Simulation summary

* low-density amorphous InGaZnO4 (5.24 g/cm³), Ga atom (neighbours O at 1.81, 1.81, 1.85 and 1.94 Å; nearest metal Zn at 3.02 Å; 2.34 Å from the defect) at interstitial H (charge +1; as a hydroxyl; nearest metals Ga at 2.3 Å, Zn at 2.6 Å, In at 2.6 Å, Zn at 3.1 Å and Zn at 3.4 Å): HSE06 on r²SCAN geometries (remark: such values missed their lab check; a learned potential made the glass) ⁷¹Ga quadrupolar coupling constant C_Q 23.1 MHz, asymmetry parameter of the nuclear quadrupole interaction 0.19